Simulation summary

CaAl2B2O7 [R32, rhombohedral], gallium-for-aluminum substitution (GaAl), substituted fraction x = 1/8 by MACE-MPA-0 (machine-learned potential) -> ΔE_sub 3.02 eV
B1 zirconium mononitride, iron-for-zirconium substitution (FeZr), substituted fraction x = 1/16 by DFT (PBEsol) -> ΔE_sub 4.18 eV
InAl4P3Sb2 [Cm, monoclinic], arsenic-for-phosphorus substitution (AsP) (site 3 of 3), substituted fraction x = 1/9 by SCAN (remark: doubtful: it includes the strain energy of another functional's geometry) -> ΔE_sub 0.20 eV
Sr2PdGa10 [I4/mmm, tetragonal], potassium-for-strontium substitution (KSr), substituted fraction x = 1/4 by PET-OMAD-S (machine-learned potential) -> ΔE_sub 1.47 eV